DFT results

VNbS2Se2 (space group P-3m1, no. 164), without spin polarization / rVV10 (remark: doubtful: the k-mesh, or the interpolation on it, may be too coarse) / energy relative to the ferromagnetic start: 33.07 meV per V atom
V2GeO6 (space group C2/m), spins alternating (010) planes / MS-B86bl (remark: doubtful: it includes the strain energy of another functional's geometry) / energy relative to the ferromagnetic start: 12.41 meV per V atom